Simulation summary

Compound  Case  Theory  Remark  Initial-state contribution to the O 1s binding energy shift from the average over O atoms in the defect-free film [eV]  Change in the atom's initial-state O 1s binding energy on introducing the defect [eV]
low-density a-InGaZnO4 (ρ = 4.75 g/cm³)  O atom (bonded to 1 In and 2 Ga; 3.52 Å from the defect) at interstitial H (charge -1; as H on metal; nearest metals Ga at 1.5 Å and In at 3.3 Å)  r²SCAN  not checked against measurements; a learned potential made the glass; usually not the lowest form at this charge; without the cell's charged background, about 0.2 eV higher per unit of positive charge; with the core hole its sign may differ  0.25  0.07